Simulation summary

compound	system	theory	remark	average bond length at the Ti sites [angstrom]	shortest Ti bond length [angstrom]	effective coordination number of Ti	max. Ti displacement from ideal site [angstrom]	average bond length at the Sb sites [angstrom]	shortest Sb bond length [angstrom]
rutile-structured TiO2 with Sb-for-Ti and N-for-O substitutions (2 and 2, respectively, per 8-f.u. supercell)	lowest-energy configuration found, zero stress, space group Imm2	r2SCAN+rVV10	not checked against measurements	1.963	1.877	5.8	0.13	2.014	1.973